First-principles data

Task: estimate the r2SCAN+rVV10 result for PdSeBr (space group C2/m, no. 12).
Answer: formation energy from the elements -0.48 eV per atom